Calculated properties

Ba2IrO4 (I4/mmm), -1% isotropic strain within the (110) plane
functional: HSE12+SOC
DOS near E_F (about ±0.2 eV): 0.161 states/eV per atom
E_strain: 2.160 meV atom⁻¹
half-trace of the in-plane stress tensor (compression negative): -2.349 GPa

Mg2CdZnO4 (P-4m2), +1% uniaxial deformation along [001]
functional: r²SCAN
E_strain: 0.199 meV atom⁻¹
longitudinal stress in uniaxial tension (+) or compression (−): 0.511 GPa

Sr2SeTe (R3m)
functional: LDA
calculated band gap E_g: 1.60 eV

YPdCu4 (R3m)
functional: HSE
formation energy: -0.36 eV/atom

Ga3AlN2P2 (P3m1)
functional: GGA-PBEsol
G_H: 59.30 GPa
polycrystalline Young's modulus (Hill): 151.8 GPa
elastic stiffness constant C11: 191.6 GPa
elastic stiffness constant C12: 80.03 GPa
elastic stiffness constant C13: 61.18 GPa
elastic stiffness constant C33: 251.8 GPa

WPt2Ni (I-4m2)
functional: GGA-PBEsol
remark: without LO-TO splitting
highest phonon wavenumber at q = 0 (without LO–TO splitting): 212 cm-1

Au2HgSnSeTe3 (Cm)
functional: HSE
atomic volume: 31.8 Å³/atom

Bi2Te3-type indium sesquitelluride
functional: HSEsol
calculated band gap E_g: 0.00 eV
experiment: In2Te3 (sphalerite, high-temperature, F-43m): band gap 1.0 eV (298 K, approximate)